First-principles data

## bilayer of GaSe-type Ga2SeTe (Se-Ga-Ga-Te from the bottom) on SnSe2 in AbC CbbC stacking, sites lettered from the bottom, anions in capitals, strained to a common lattice
HSE06-D3(BJ) on r2SCAN+rVV10 geometries results
remark: not checked against measurements; sensitive to the layer spacing, which this method didn't relax
energy relative to AbC AccA stacking: 123.61 meV per unit cell

## a bilayer of GaSe-type GaInS2 (S-Ga-In-S from the bottom) on HfSe2 in AbC BaaB stacking, sites lettered from the bottom, anions in capitals, strained to a common lattice
optB86b-vdW results
remark: not checked against measurements; sensitive to the choice of valence shells
energy relative to AbC AccA stacking: 10.33 meV per unit cell
interlayer spacing between the facing atomic planes: 3.119 Å

## antiparallel bilayer of GaSe-type AlSe on ZrS2 in AbC CbbC stacking, sites lettered from the bottom, anions in capitals, strained to a common lattice
LDA results
remark: not checked against measurements
energy relative to AbC AccA stacking: 59.12 meV per unit cell
interlayer spacing between the facing atomic planes: 3.523 Å
electrostatic potential step (vacuum above minus below): 272.9 mV

## bilayer of GaSe-type Ga2SSe (S-Ga-Ga-Se from the bottom) on ZrS2 in AbC BaaB stacking, sites lettered from the bottom, anions in capitals, strained to a common lattice
optB86b-vdW results
remark: not checked against measurements; sensitive to the choice of valence shells
energy relative to AbC AccA stacking: 11.24 meV per unit cell
interlayer spacing between the facing atomic planes: 3.077 Å

## bilayer of GaSe-type Ga2SSe (S-Ga-Ga-Se from the bottom) on SnS2 in AbC CbbC stacking, sites lettered from the bottom, anions in capitals, strained to a common lattice
r2SCAN+rVV10 results
remark: not checked against measurements
energy relative to AbC AccA stacking: 69.81 meV per unit cell
interlayer spacing between the facing atomic planes: 3.795 Å
electrostatic potential step (vacuum above minus below): 236.3 mV

## a bilayer of GaSe-type Ga2SeTe (Te-Ga-Ga-Se from the bottom) on ZrSe2 with its upper layer shifted 7/12 of the cell's long diagonal from AbC CbbC stacking, sites lettered from the bottom, anions in capitals, strained to a common lattice, AbC AccA is at 1/3
r2SCAN+rVV10 results
remark: not checked against measurements; rough, as the gap is nearly or fully closed
energy relative to AbC AccA stacking: 24.56 meV per unit cell
interlayer spacing between the facing atomic planes: 3.465 Å
electrostatic potential step (vacuum above minus below): -272.4 mV